Computed values

Compound	Symmetry	Case	Method	Remark	Result
gas-phase reaction SnCl3(OtBu) → SnCl3 + OtBu	-	-	PBE0-D3(BJ)	not checked against measurements	bond dissociation enthalpy (BDE) at 298 K 291.3 kJ/mol; reaction entropy at 298 K and 1 bar 184 J/(mol K)
N2O adsorbed on hydroxylated anatase TiO2(001), with 4.7 terminal OH per nm²	-	coverage 0.78 per nm², intact	r²SCAN+rVV10	the real surface's reconstruction is left out	shortest O-H···N hydrogen bond length, from surface H to acceptor N 2.20 Å; largest Δd(N-O) on adsorption -0.002 Å; largest N-N bond length change upon adsorption -0.001 Å
amorphous InGaZnO_x (In/Ga/Zn molar ratio 3/1/2)	-	O atom (bonded to 3 In; 3.38 Å from the defect) at interstitial H (charge +1; as a hydroxyl; nearest metals Ga at 2.4 Å, In at 2.6 Å, In at 2.6 Å, Zn at 2.7 Å and In at 2.8 Å)	HSE06 on r²SCAN geometries	such values missed their lab check; a learned potential made the glass	NQCC C_Q for ¹⁷O 6.09 MHz
polar orthorhombic ZrO2 (space group 29) with cation-site La at 12.5% and compensating O vacancies on 3.12% of the O sublattice	-	zero stress, one Zr28La4O62 special quasirandom structure (SQS)	r²SCAN+rVV10	the polar phase is strongly distorted	unit-cell volume per cation site 35.21 Å³; average polar anion displacement relative to the fluorite structure 0.179 Å
gas-phase ion-pair formation e⁻ + Bi(OMe) → Bi⁺ + OCH3⁻ + e⁻	-	-	r²SCAN-D4//ωB97X-D3(BJ)	not checked against measurements; an atom's spin-orbit lowering may be too small	thermochemical onset at 0 K 8.18 eV
initially bare diamond(100), with symmetric dimers (2×1), after adsorbing 11.9 F per nm²	-	removal of one surface atom as CF4(g), 1.01 nm² cell	RPBE//r²SCAN+rVV10	not checked against measurements; an upper bound; r2SCAN+rVV10's magnetism here may be an artefact	removal energy at the easiest site found, with any ligands taken from the surface 5.93 eV
α-quartz silicon(IV) oxide	P3_221	Zn incorporated on the Si sublattice (Zn_Si), charge -1, spin 1/2, about C2 symmetry, nucleus: O with 2 Si at 1.60 to 1.62 Å, 2.59 Å from the atom with the most spin, mean of 2 alike	r²SCAN on HSE06 geometries	-	¹⁷O CQ -5.00 MHz; spin density integrated over the atom's Voronoi cell 0.013 electrons
YZnSn intermetallic	P6_3/mmc	cell and coordinates from the r²SCAN meta-GGA	PBEsol + Boltzmann transport with a constant mean free path	the same calculation in r2SCAN missed its lab check	apparent Hall density at T = 295 K based on the magnitude of the average RH 0.484 ×10²² cm⁻³; Hall mobility μH at 295 K per nanometer of mean free path 2.79 cm²/Vs
the product complex of the gas-phase ligand exchange ScCp3 + AlH3 → ScHCp2 + AlH2Cp	-	singlet	PBE0-D3(BJ)//ωB97X-D3(BJ)	not checked against measurements	ΔH(298 K) relative to separated reactants -157.0 kJ/mol
initially bare Si(100), with buckled dimers (p(2×2)), then modified (added HCl: 0.8 per nm²)	-	recoil ejection of SiCl from the surface, kick along the outward normal to the group SiCl as a whole, which has 3 Si-Si bonds to the surface and whose Si lies 1.94 Å below the highest atom, 1.18 nm² cell at 0 K	r²SCAN molecular dynamics	this method missed its lab check on differences between elements' cohesive energies; the threshold for a recoil of one of its atoms alone could be quite different	threshold recoil energy 8.94 eV; minimum recoil energy for ejection over the removal energy at frozen geometry 1.41
H2O adsorbed on bare Ta(110)	-	coverage 0.81 per nm², intact	r²SCAN+rVV10	at best metastable, as a reacted form is lower in r2SCAN+rVV10	length of the shortest adsorbate-to-surface O-Ta bond 2.41 Å; largest Δd(O-H) on adsorption 0.013 Å
amorphous Ga-Zn-O with Ga:Zn = 5:1	-	O atom (bonded to 3 Ga; to 2 Ga and 1 Zn without the defect; 2.62 Å from the defect) at interstitial H (charge -1; as a hydroxyl; nearest metals Ga at 2.5 Å, Ga at 2.6 Å, Ga at 2.6 Å, Ga at 2.7 Å and Ga at 2.8 Å)	r²SCAN	such values missed their lab check; a learned potential made the glass; metals trap two of the electrons, and in HSE06 such forms are almost never as stable as charge +1	NQCC C_Q for ¹⁷O 4.26 MHz; asymmetry parameter of the nuclear quadrupole interaction 0.60
splitting of surface-bound Si2H6 into 2 surface-bound SiH3 fragments on molybdenum(110) with a pre-existing oxygen coverage of 8.0 atoms per nm²	-	slab area 1.12 × 10⁻¹⁴ cm² per cell	harmonic transition-state theory on r²SCAN+rVV10//rev-vdW-DF2	the same calculation in rev-vdW-DF2 missed its lab check on clean surfaces' barriers; the layer rearranges into a higher form than its reference, and a lower one may exist	common logarithm of the reaction probability per surface collision from the gas phase at 300 °C, layer blocking not included 0.0
aqueous Si(CH3)2(NH2)-NHSiH3 + H3PO4 reaction (Si–N cleavage, SiCN cluster model)	-	3 additional explicit water molecules, 1 M etchant, associative mechanism	r²SCAN-D4/SMD//B3LYP-D4	this method missed its lab check	G_rel of the reactant complex (RC) at 25 °C, with the infinitely separated reactants set to zero -21.4 kJ/mol; free energy of the Si–O bond-forming transition state TS1 relative to the isolated reactants at 25 °C 10.5 kJ/mol; relative Gibbs energy of intermediate 1 (adduct, 25 °C, separated reactants = 0) -15.0 kJ/mol; Gibbs free energy of the second transition state (H transfer) relative to the separated reactants at 25 °C -8.4 kJ/mol; Gibbs free energy of the second intermediate (adduct) relative to the separated reactants at 25 °C -38.6 kJ/mol; Gibbs free energy of TS3 (Si-N bond cleavage) relative to the separated reactants at 25 °C -30.6 kJ/mol
amorphous Si3N4 with 4.3 F and 4.3 NH per nm²	-	band of the Si-F stretch of F bonded to Si (the lower in wavenumber of 2 such; 4 modes per cell), computational cell 1.2 nm² in area	GGA-PBEsol	one small patch, and a learned potential made the glass	average interatomic distance in the bonds that stretch 1.608 Å
the gas-phase reaction Si(CF3)Cl3 → Si(CF3)Cl2 + Cl	-	-	ωB97M(2)//PBE0-D3(BJ)	-	bond dissociation enthalpy (BDE) at 298 K 464.6 kJ/mol
baddeleyite-type hafnium(IV) oxide	-	N–F defect pair (N_O–F_O), charge +1, spin 1/2, on the O site with 3 Hf at a mean 2.08 Å and the O site with 3 Hf at a mean 2.08 Å, about C1 symmetry, nucleus: F with 3 Hf at 2.17 to 2.28 Å and 1 O at 2.48 Å, part of the defect, 2.76 Å from the atom with the most spin	PBEsol on HSE06 geometries	this charge is never the stable one	spin density integrated over the atom's Voronoi cell 0.008 electrons
isolated neutral Na–Ag diatomic system	-	ΔE = E_pair − ΣE_atom, lowest electronic state identified	scalar-relativistic MP2	not checked against measurements	interatomic potential energy U(r) at r = 1.8 Å 1.622 eV; interatomic potential energy U(r) at r = 2 Å -0.215 eV; interatomic potential energy U(r) at r = 2.2 Å -1.071 eV
reaction Hdmap* → dmap* + H* on Cu(111)	-	Hdmap: 1-dimethylamino-2-propanol, dmap: 1-dimethylamino-2-propoxide	rev-vdW-DF2	this method missed its lab check	activation barrier relative to the adsorbed reactant 0.98 eV; ETS − E(gas-phase reactant) 0.20 eV
H on the O site of o-Hf0.5Zr0.5O2 sandwiched between TiN(111) electrodes having 5.6 more O per nm²	-	at interface 1, 1.9 Å away from the last atomic plane of the electrode, bonded to 2×Hf and 3×Ti, 6.3×10¹³ cm⁻²	HSE06	one site in one model; run without spin	Bader electrons gained by the electrode from the defect 0.20; atoms-in-molecules (AIM) net charge on the hydrogen atom -0.69 e
gas-phase reaction AlH2(hfac) → AlH2 + hfac	-	hfac: hexafluoroacetylacetonate	ωB97M(2)//PBE0-D3(BJ)	not checked against measurements	molar reaction enthalpy at 298 K 576.3 kJ/mol
gas-phase reaction HfCl3(NHiPr) → HfHCl3 + HN=CMe2	-	-	CCSD(T)//PBE0-D3(BJ)	not checked against measurements; the saddle lies below the separated products	enthalpy of activation at 298 K (one step) 157.9 kJ/mol
zinc monoxide	-	O self-interstitial (O_i), charge +1, spin 1/2, about C1 symmetry, nucleus: Zn with 4 O at 1.97 to 1.98 Å, 2.92 Å from the atom with the most spin	HSE06	the isotropic part lacks core polarization	⁶⁷Zn Fermi contact parameter a -1.23 MHz; ⁶⁷Zn anisotropic hyperfine constant b (A∥ = a + 2b) 0.22 MHz
pristine Ru(0001)	-	HfCl4 adsorbed on a full inhibitor layer of pivalic acid (bound by tBuCOOH → C5H9O2* + ½ H2; 3.8 per nm²), 1.57 nm² of surface per supercell	r²SCAN+rVV10	-	smallest separation between an Hf atom of the molecule and an H atom of an inhibitor 3.05 Å; elevation of the precursor's Hf above the highest non-hydrogen atom of the undisturbed layer 1.7 Å; Bader charge of the adsorbate 0.01 e
the reaction Rh(CH2CHCH2)2* → Rh(CH2CHCH2)(CH2CHCH)* + H* on Rh(111)	-	-	optB88-vdW//rev-vdW-DF2	this method puts whole depositions too far uphill	surface reaction energy ΔE, each adsorbate in its own cell -0.41 eV
gaseous Al(CF3)Cl2	-	name: dichloro(trifluoromethyl)aluminium	CCSD(T)//ωB97X-D3(BJ)	not checked against measurements	VEA 0.15 eV; adiabatic electron affinity EA_ad 1.65 eV; vertical photodetachment energy of the anion 2.83 eV
amorphous InGaZnO4	-	Ga atom (bonded to 4 O; 3.03 Å from the defect) at interstitial H (charge -1; as H on metal; nearest metals In at 1.8 Å, Zn at 2.0 Å, Ga at 2.9 Å, Ga at 3.0 Å and Ga at 3.2 Å)	r²SCAN	not checked against measurements; a learned potential made the glass; usually not the lowest form at this charge; includes a lasting rearrangement of the glass; without the cell's charged background, about 0.2 eV higher per unit of positive charge; with the core hole its sign may differ	initial-state Ga 1s binding energy relative to the average for gallium in the defect-free film -0.38 eV; initial-state Ga 1s core-level binding energy shift relative to the same atom in the defect-free structure -0.06 eV
Si-terminated fluorite CoSi2(111) with a flat, clean surface	-	slab cut with (Co) as the second layer, 0.77 Å beneath the top one, primitive surface mesh	r²SCAN	not checked against measurements	interband reflection fraction for electrons 0.48
reaction WH2Cl⁺(g) → WHCl(g) + H⁺(g)	-	-	ωB97M-V//ωB97X-D3(BJ)	not checked against measurements	0 K dissociation energy 8.01 eV
polar orthorhombic (Pca21) ZrO2 with N on 1.56% of the anion sites and F on 1.56% of the anion sites	-	0 GPa, relaxed Zr32O62NF supercell, single domain, 1-axis on the long axis, 3-axis on the polarization vector as defined from cubic fluorite	HSE06	not checked against measurements	piezoelectric coefficient d33 -1.3 pm/V; piezoelectric coefficient d31 -4.1 pm/V; piezoelectric coefficient d32 -2.5 pm/V; piezoelectric coefficient d15 -4.0 pm/V; piezoelectric coefficient d24 6.9 pm/V; effective piezoelectric coefficient d33,f of a clamped film along c -3.17 pm/V
gas-phase dissociative electron attachment e⁻ + IrCp(PF3) → Ir(PF3) + Cp⁻	-	-	ωB97M-V//ωB97X-D3(BJ)	not checked against measurements; a ground state's spin is unsure	thermochemical onset at 0 K 1.46 eV
fluorinated rutile SnO2(110), with 9.3 F per nm²	-	reaction Sn* + 4 F* + 3 Hacac(g) → Sn vacancy + SnF(acac)3(g) + 3 HF(g) at a top Sn atom (originally bonded to 5 O and 1 F), 1.29 nm² cell	HSE06-D3(BJ)//r²SCAN+rVV10	r2SCAN+rVV10 missed its lab check on which materials etch; sensitive to the slab's thickness	energy of the overall reaction per atom removed 5.55 eV